1. TaMo₃C₂N₂ (P6̄m2): optB88-vdW (remark: doubtful: it includes the strain energy of another functional's geometry) formation energy -0.6 eV per atom
2. PbN₃Br (Pnma): r²SCAN+rVV10 formation energy -0.1 eV per atom